Simulation summary

Within r2SCAN shifted to the HSE06 gap, Be1 Na2 Se4 Si1 (I-4) is found to have a static index of refraction (electronic only) of 2.24, an ε_inf of 5.01, a n at 589 nm of 2.35, a long-wavelength Δn of 0.063, a 589 nm birefringence of 0.064 and an Abbe value of 16. Cl7 In2 Mg2 Tl1 (C2/m) was studied in r2SCAN+rVV10 shifted to the HSE06 gap, where its static index of refraction (electronic only) equals 1.97, its ε_inf equals 3.90, its n at 589 nm equals 2.04, its long-wavelength Δn equals 0.016, its 589 nm birefringence equals 0.018 and its Abbe value equals 20. Within r2SCAN shifted to the HSE06 gap, Fe1 O1 S1 Sr1 (P21/m) is found to have a static index of refraction (electronic only) of 2.14, an ε_inf of 4.60, a n at 589 nm of 2.23, a long-wavelength Δn of 0.055, a 589 nm birefringence of 0.067 and an Abbe value of 13. Within r2SCAN shifted to the HSE06 gap, AuCrSe2 (R-3m) is found to have a static index of refraction (electronic only) of 3.02, an ε_inf of 9.13, a n at 589 nm of 3.81, a long-wavelength Δn of 0.279, a 589 nm birefringence of 0.149 and a lowest photon energy with direct absorption coefficient α_dir ≥ 1 μm⁻¹ of 2.09 eV. Cl5 Pr1 Rb2 (Pnma) was studied in r2SCAN+rVV10 shifted to the HSE06 gap, where its static index of refraction (electronic only) equals 1.72, its ε_inf equals 2.94, its n at 589 nm equals 1.74, its long-wavelength Δn equals 0.010, its 589 nm birefringence equals 0.011 and its Abbe value equals 43. barium indate (I-42m) was studied in r2SCAN shifted to the HSE06 gap, where its static index of refraction (electronic only) equals 1.97, its ε_inf equals 3.87, its n at 589 nm equals 2.03, its long-wavelength Δn equals 0.022, its 589 nm birefringence equals 0.026 and its Abbe value equals 20. Ag3PaF8 (I4/mmm) was studied in r2SCAN shifted to the HSE06 gap, where its static index of refraction (electronic only) equals 1.68, its ε_inf equals 2.81, its n at 589 nm equals 1.71, its long-wavelength Δn equals 0.000, its 589 nm birefringence equals 0.001 and its Abbe value equals 30. Within r2SCAN shifted to the HSE06 gap + SOC, BiAuSeS (R3m) is found to have a static index of refraction (electronic only) of 3.24, an ε_inf of 10.5, a n at 589 nm of 4.19, a long-wavelength Δn of 0.223, a 589 nm birefringence of 0.354 and a lowest photon energy with direct absorption coefficient α_dir ≥ 1 μm⁻¹ of 1.49 eV. Hf1 Rb2 S3 (Cmcm) was studied in r2SCAN+rVV10 shifted to the HSE06 gap, where its static index of refraction (electronic only) equals 2.06, its ε_inf equals 4.26, its n at 589 nm equals 2.18, its long-wavelength Δn equals 0.126, its 589 nm birefringence equals 0.213 and its Abbe value equals 10. Ca3SbBr3 (Pm-3m) was studied in r2SCAN+rVV10 shifted to the HSE06 gap, where its static index of refraction (electronic only) equals 2.15, its ε_inf equals 4.62, its n at 589 nm equals 2.35, its lowest photon energy with direct absorption coefficient α_dir ≥ 1 μm⁻¹ equals 2.46 eV, its calculated absorption onset energy minus bandgap equals 0.00 eV and its lowest photon energy with direct absorption coefficient α_dir ≥ 10 μm⁻¹ equals 2.86 eV. TiNbO4 (I41md) was studied in r2SCAN+U shifted to the HSE06 gap, where its static index of refraction (electronic only) equals 2.45, its ε_inf equals 5.99, its n at 589 nm equals 3.05, its long-wavelength Δn equals 0.293, its 589 nm birefringence equals 1.281 and its lowest photon energy with direct absorption coefficient α_dir ≥ 1 μm⁻¹ equals 1.73 eV. Al1 La4 Li1 O8 (Cmmm) was studied in r2SCAN shifted to the HSE06 gap, where its static index of refraction (electronic only) equals 2.06, its ε_inf equals 4.25, its n at 589 nm equals 2.10, its long-wavelength Δn equals 0.076, its 589 nm birefringence equals 0.079 and its Abbe value equals 39. Within r2SCAN+rVV10 shifted to the HSE06 gap, As1 F6 K1 Pb1 (P3) is found to have a static index of refraction (electronic only) of 1.66, an ε_inf of 2.76, a n at 589 nm of 1.68, a long-wavelength Δn of 0.040, a 589 nm birefringence of 0.044 and an Abbe value of 45. Hf1 In1 Ir1 O6 (P42nm) was studied in r2SCAN shifted to the HSE06 gap, where its static index of refraction (electronic only) equals 2.47, its ε_inf equals 6.09, its n at 589 nm equals 2.90, its long-wavelength Δn equals 0.015, its 589 nm birefringence equals 0.375 and its lowest photon energy with direct absorption coefficient α_dir ≥ 1 μm⁻¹ equals 1.86 eV. Mg3AsN (R-3c) was studied in r2SCAN shifted to the HSE06 gap, where its static index of refraction (electronic only) equals 2.88, its ε_inf equals 8.28, its n at 589 nm equals 3.24, its long-wavelength Δn equals 0.006, its 589 nm birefringence equals 0.009 and its lowest photon energy with direct absorption coefficient α_dir ≥ 1 μm⁻¹ equals 2.33 eV. Ba1 O1 Te1 Zn1 (Cmcm) was studied in r2SCAN+rVV10 shifted to the HSE06 gap, where its static index of refraction (electronic only) equals 2.42, its ε_inf equals 5.84, its n at 589 nm equals 2.57, its long-wavelength Δn equals 0.207, its 589 nm birefringence equals 0.288 and its lowest photon energy with direct absorption coefficient α_dir ≥ 1 μm⁻¹ equals 2.81 eV. C4H18Ca2Cl4O8 (P21/c) was studied in r2SCAN+rVV10 shifted to the HSE06 gap, where its static index of refraction (electronic only) equals 1.59, its ε_inf equals 2.52, its n at 589 nm equals 1.60, its long-wavelength Δn equals 0.042, its 589 nm birefringence equals 0.043 and its Abbe value equals 62. O6 Pu1 Rb1 Sb1 (Imma) was studied in r2SCAN shifted to the HSE06 gap, where its static index of refraction (electronic only) equals 2.02, its ε_inf equals 4.09, its n at 589 nm equals 2.12, its long-wavelength Δn equals 0.046, its 589 nm birefringence equals 0.077 and its lowest photon energy with direct absorption coefficient α_dir ≥ 1 μm⁻¹ equals 2.72 eV. Within r2SCAN shifted to the HSE06 gap, Mg2 O8 Sn3 (P63mc) is found to have a static index of refraction (electronic only) of 1.84, an ε_inf of 3.37, a n at 589 nm of 1.87, a long-wavelength Δn of 0.078, a 589 nm birefringence of 0.079 and an Abbe value of 39. Al1 Fe1 Mg1 O4 (P4122) was studied in r2SCAN+U shifted to the HSE06 gap, where its static index of refraction (electronic only) equals 1.87, its ε_inf equals 3.50, its n at 589 nm equals 1.91, its long-wavelength Δn equals 0.008, its 589 nm birefringence equals 0.010 and its Abbe value equals 26. Within r2SCAN+rVV10 shifted to the HSE06 gap, Ce3 Rb4 S8 Sc1 (R-3m) is found to have a static index of refraction (electronic only) of 2.03, an ε_inf of 4.11, a n at 589 nm of 2.09, a long-wavelength Δn of 0.099, a 589 nm birefringence of 0.120 and an Abbe value of 20. Within r2SCAN shifted to the HSE06 gap + SOC, B1 Bi1 S4 Sr1 (P21/m) is found to have a static index of refraction (electronic only) of 2.82, an ε_inf of 7.93, a n at 589 nm of 3.36, a long-wavelength Δn of 0.094, a 589 nm birefringence of 0.302 and a lowest photon energy with direct absorption coefficient α_dir ≥ 1 μm⁻¹ of 2.22 eV. Mo2 Se4 Te2 W1 (P3m1) was studied in r2SCAN+rVV10 shifted to the HSE06 gap, where its static index of refraction (electronic only) equals 3.65, its ε_inf equals 13.3, its n at 589 nm equals 4.17, its long-wavelength Δn equals 0.833, its 589 nm birefringence equals 1.053 and its lowest photon energy with direct absorption coefficient α_dir ≥ 1 μm⁻¹ equals 1.56 eV. Within r2SCAN shifted to the HSE06 gap, H5 K1 (Imm2) is found to have a static index of refraction (electronic only) of 1.59, an ε_inf of 2.52, a n at 589 nm of 1.63, a long-wavelength Δn of 0.165, a 589 nm birefringence of 0.197 and an Abbe value of 18. Within r2SCAN shifted to the HSE06 gap, rubicline (RbAlSi3O8) is found to have a static index of refraction (electronic only) of 1.51, an ε_inf of 2.29, a n at 589 nm of 1.52, a long-wavelength Δn of 0.005, a 589 nm birefringence of 0.005 and an Abbe value of 85. In the lab, RbAlSi3O8 (monoclinic, probably sanidine structure, C2/m) shows a refractive index of 1.524 (at 589 nm, least principal value). Within r2SCAN+rVV10 shifted to the HSE06 gap, CsTlAl2Cl8 (R-3) is found to have a static index of refraction (electronic only) of 1.69, an ε_inf of 2.85, a n at 589 nm of 1.71, a long-wavelength Δn of 0.003, a 589 nm birefringence of 0.004 and an Abbe value of 41. Within r2SCAN+rVV10 shifted to the HSE06 gap, Cl4 Mo3 S7 (P21/c) is found to have a static index of refraction (electronic only) of 2.48, an ε_inf of 6.16, a n at 589 nm of 2.66, a long-wavelength Δn of 0.209, a 589 nm birefringence of 0.304 and a lowest photon energy with direct absorption coefficient α_dir ≥ 1 μm⁻¹ of 2.96 eV. Within r2SCAN+rVV10 shifted to the HSE06 gap, Rb3SbS3 (P213) is found to have a static index of refraction (electronic only) of 1.99, an ε_inf of 3.98, a n at 589 nm of 2.09, an Abbe value of 13, a lowest photon energy with direct absorption coefficient α_dir ≥ 1 μm⁻¹ of 3.66 eV and a calculated absorption onset energy minus bandgap of 0.09 eV. Within r2SCAN shifted to the HSE06 gap, F8 Hg2 K1 Tl1 (P2/m) is found to have a static index of refraction (electronic only) of 1.67, an ε_inf of 2.79, a n at 589 nm of 1.70, a long-wavelength Δn of 0.085, a 589 nm birefringence of 0.088 and an Abbe value of 30. Within r2SCAN+U shifted to the HSE06 gap, Ni1 O9 Ru2 Sr3 (P-3m1) is found to have a static index of refraction (electronic only) of 2.50, an ε_inf of 6.25, a n at 589 nm of 2.74, a long-wavelength Δn of 0.004, a 589 nm birefringence of 0.000 and a lowest photon energy with direct absorption coefficient α_dir ≥ 1 μm⁻¹ of 2.61 eV. Within r2SCAN+rVV10 shifted to the HSE06 gap, Cl4 In1 Na1 Tl2 (P2/m) is found to have a static index of refraction (electronic only) of 2.09, an ε_inf of 4.37, a n at 589 nm of 2.29, a long-wavelength Δn of 0.022, a 589 nm birefringence of 0.048 and a lowest photon energy with direct absorption coefficient α_dir ≥ 1 μm⁻¹ of 2.19 eV. Within r2SCAN+rVV10 shifted to the HSE06 gap, Br2 Na2 O1 Tl2 (I4/mmm) is found to have a static index of refraction (electronic only) of 2.08, an ε_inf of 4.31, a n at 589 nm of 2.19, a long-wavelength Δn of 0.080, a 589 nm birefringence of 0.118 and an Abbe value of 12.